Calculated properties

With r2SCAN, we obtain for Ca2Fe7O11 in C2/m a K_0 of 179 GPa.